{"compound": "dissociation of adsorbed Si3H8 into adsorbed SiH3SiH2SiH2 and H on O-covered, Si-terminated tetragonal MoSi2(112) (12.1 O nm⁻²)", "system": "1.24 nm² surface supercell", "method": "RPBE//rev-vdW-DF2", "remark": "the surface itself rearranges; the layer has a lower arrangement that the search missed; may include a further rebuilding of the surface; the saddle is mainly another motion than the bond's breaking", "reverse barrier referenced to the products adsorbed separately [eV]": 1.10}